DFT results

Formula  System  Theory  Remark  ΔE_elec of the intermediate (adduct) vs. separated reactants [kJ mol⁻¹]
aqueous cleavage of the Si-O bond of Si(OH)₂-O in the ring Si(OH)₂O(SiH₂O)₄ (a cluster model of SiO₂) by HF₂⁻  3 further explicit waters, etchant at 1 mol/L, associative path  ωB97M-V/SMD//B3LYP-D4  this method missed its lab check  -56.0